Calculated properties

r2SCAN meta-GGA predicts that F$_{i}$ migration in hexagonal zirconium diboride (#191) (at the highest saddle for diffusion within the (001) plane, F next to 2 B) has a minimum F-B distance of 1.51 Å, a d(F–nearest ideal B site) of 1.16 Å and a F hop length of 1.43 Å.